1. GdFeO3-type bismuth manganese trioxide, (100) surface plane, film 11.2 angstroms in thickness: r2SCAN meta-GGA highest spin moment of any atom 3.482 μ_B
2. NaPSe3 (C2/m, #12): r2SCAN meta-GGA formation energy -0.5 eV atom⁻¹
3. Ni5Pd4Fe4 (I4/m, #87): DFT (PBEsol) total magnetic moment per atom 1.2 Bohr magnetons per atom
4. Cu6Zn5Ge (P2/m), neutral Cu vacancy (next to 4 Cu, 2 Ge and 6 Zn), 24-atom cell: r2SCAN meta-GGA average displacement of first-nearest-neighbor atoms away from the defect site -0.023 Å, maximum change in position of a host atom 0.127 Å
5. Ga2Cu4Au5 (C2/m, #12), (100) surface plane, film 8.6 angstroms in thickness: HSE06 hybrid DFT (remark: doubtful: it includes the strain energy of another functional's geometry) specific surface energy 1.1 J/m²
6. GaInTi6Se (F-43m, #216): r2SCAN meta-GGA average volume per atom 18 Å³ per atom
7. NaRbS (P4/nmm, #129), (100) surface plane, film 4.7 angstroms in thickness: r2SCAN meta-GGA conduction band minimum below the vacuum level 0.8 eV
8. SiSe2 (C2/m): HSE06+D3 computed largest E_g near the Fermi energy 2.963 eV, computed energy separation between the highest filled and lowest empty states 2.963 eV [observed: SiSe2 (phase not stated): band gap 2.4 eV]
9. lithium zinc orthophosphate (LiZnPO4) (I-4, #82), (100) surface plane, film 4.7 angstroms in thickness: DFT (PBEsol) conduction band minimum below the vacuum level 3.7 eV
10. AlZn (P4/nmm, #129), (100) surface plane, film 12.7 angstroms in thickness: HISS computed E_gap 0.0 eV
11. MoSr2O5 (C2/m, #12), Rb atom occupying a Sr lattice site (6-fold site), substituted fraction x = 1/8: r2SCAN+rVV10 net spin magnetization integrated over the cell 1 μ_B, highest spin moment of any atom 0.481 μ_B
12. AgLuFr2Br6 (I4/mmm, #139), Cl atom occupying a Br lattice site, substituted fraction x = 1/18: r2SCAN meta-GGA ΔE_sub -0.4 eV